DFT results

Q: What does a photovoltaic cell's simulation (drift-diffusion, with HSE06's gap and AMSET on r²SCAN's bands) give for Ti2Sn3O10 (space group Cmm2)?
A: The laser power converter efficiency at a wavelength of 405 nm is 0.00 %.

Task: estimate the a photovoltaic cell's simulation (drift-diffusion, with HSE06's gap and AMSET on r²SCAN's bands) result for SmHO (space group P4/nmm) (light: 405, lifetime: 1, gap: HSE06, bands: semilocal).
Answer: laser power converter efficiency at a wavelength of 405 nm 0.00 %

Task: estimate the a photovoltaic cell's simulation (drift-diffusion, with HSE06's gap and AMSET on r²SCAN's bands) result for Ag2Ga2Se3S (space group C2).
Answer: laser power converter efficiency at a wavelength of 405 nm 33.3 %, J–V curve fill factor at a laser wavelength of 405 nm 85 %, Jsc/Pin (405 nm laser) 325 mA/W and Voc under 405 nm laser irradiation 1.20 V

Task: estimate the a photovoltaic cell's simulation (drift-diffusion, with HSE06's gap and AMSET on r²SCAN's bands) result for MoBa₃N₄ (space group Pbca).
Answer: laser power converter efficiency at a wavelength of 405 nm 47.0 %, J–V curve fill factor at a laser wavelength of 405 nm 70 %, Jsc/Pin (405 nm laser) 305 mA/W and Voc under 405 nm laser irradiation 2.21 V